* nickel phosphorus triselenide (NiPSe$_{3}$) (C2/m, no. 12): r2SCAN+rVV10 formation energy relative to the convex hull 0.0 meV/atom, atomisation energy per atom 3.59 eV/atom, mass per unit volume 5.05 g cm⁻³